Computed values

Pb4SbAsBr2 [I-4m2]; WC; average volume per atom 31.7 Å³ per atom
yttrium scandium indium nitride YScIn2N4 [R3m], ε_biax = +3% in the (0001) plane; MACE-MPA-0 (machine-learned potential); average volume per atom 13.7 Å³ per atom